First-principles data

NbZr2SiC4 (P3m1)
functional: WC
density of electronic states g(E) within roughly 0.2 eV on either side of the Fermi level: 0.398 states/eV per atom

RbP3 (I4/mcm)
functional: r2SCAN+D3(BJ)
total (electronic + ionic) dielectric constant: 7